Computed values

Calculations on Ta$_{2}$O$_{5}$–Sc$_{2}$O$_{3}$ glass (89 mol% Ta$_{2}$O$_{5}$, 11 mol% Sc$_{2}$O$_{3}$) with r²SCAN+rVV10 (remark: a learned potential made the glass) yield an electronic dielectric constant of 4.26 and a static dielectric constant of 19.0.

With r²SCAN+rVV10, we obtain for Al$_{2}$O$_{3}$–SnO$_{2}$–In$_{2}$O$_{3}$–Ga$_{2}$O$_{3}$ glass (25.8 mol% Al$_{2}$O$_{3}$, 48.5 mol% SnO$_{2}$, 15.2 mol% In$_{2}$O$_{3}$, 10.6 mol% Ga$_{2}$O$_{3}$) (remark: a learned potential made the glass) an electronic dielectric constant of 3.68 and a static dielectric constant of 11.6.

Calculations on Al$_{2}$O$_{3}$–HfO$_{2}$–SiO$_{2}$–ZrO$_{2}$ glass (43.9 mol% Al$_{2}$O$_{3}$, 25.9 mol% HfO$_{2}$, 20.1 mol% SiO$_{2}$, 10.1 mol% ZrO$_{2}$) with r²SCAN+rVV10 (remark: a learned potential made the glass) yield an electronic dielectric constant of 3.25 and a static dielectric constant of 12.4.

With r²SCAN+rVV10, we obtain for MgO–ZrO$_{2}$ glass (50 mol% MgO, 50 mol% ZrO$_{2}$) (remark: a learned potential made the glass) an electronic dielectric constant of 3.94 and a static dielectric constant of 18.8.

Calculations on amorphous Ti59Ba41 oxide with r²SCAN+rVV10 (remark: a learned potential made the glass) yield an electronic dielectric constant of 3.96 and a static dielectric constant of 17.2.

With r²SCAN+rVV10, we obtain for amorphous Ge32Se63S5 (remark: a learned potential made the glass) an electronic dielectric constant of 6.05 and a static dielectric constant of 8.14.

With r²SCAN+rVV10, we obtain for SiO$_{2}$–ZrO$_{2}$–B$_{2}$O$_{3}$ glass (62.6 mol% SiO$_{2}$, 25.7 mol% ZrO$_{2}$, 11.7 mol% B$_{2}$O$_{3}$) (remark: a learned potential made the glass) an electronic dielectric constant of 2.60 and a static dielectric constant of 6.32.

With r²SCAN+rVV10, we obtain for amorphous In42Sn27Ge18Si13 oxide (remark: a learned potential made the glass) an electronic dielectric constant of 3.89 and a static dielectric constant of 13.7.

With r²SCAN+rVV10, we obtain for GeO$_{2}$–SiO$_{2}$–La$_{2}$O$_{3}$ glass (87.2 mol% GeO$_{2}$, 10.3 mol% SiO$_{2}$, 2.6 mol% La$_{2}$O$_{3}$) (remark: a learned potential made the glass) an electronic dielectric constant of 2.78 and a static dielectric constant of 6.48.

Calculations on In$_{2}$O$_{3}$–SiO$_{2}$ glass (66.7 mol% In$_{2}$O$_{3}$, 33.3 mol% SiO$_{2}$) with r²SCAN+rVV10 (remark: a learned potential made the glass) yield an electronic dielectric constant of 3.94 and a static dielectric constant of 13.8.

Calculations on In$_{2}$O$_{3}$-Ga$_{2}$O$_{3}$-SnO$_{2}$ glass (molar ratio 40:26.7:33.3) with r²SCAN+rVV10 (remark: a learned potential made the glass) yield an electronic dielectric constant of 4.18 and a static dielectric constant of 14.9.

Calculations on In$_{2}$O$_{3}$–SiO$_{2}$–ZnO glass (78.6 mol% In$_{2}$O$_{3}$, 10.7 mol% SiO$_{2}$, 10.7 mol% ZnO) with r²SCAN+rVV10 (remark: a learned potential made the glass) yield an electronic dielectric constant of 4.34 and a static dielectric constant of 16.0.